clean m-HfO$_{2}$($\bar{1}$11), reaction TaCl5 → TaCl4* + Cl* (dissociative adsorption), 1.31 nm² cell | r2SCAN+rVV10 (remark: charges from the smooth valence density) | Bader charge on the reacting Hf atom in the transition state 2.64 e | Bader charge on the reacting O atom in the transition state -1.17 e | Bader charge on the reacting Ta atom in the transition state 2.62 e | Bader charge on the reacting Cl atom in the transition state -0.68 e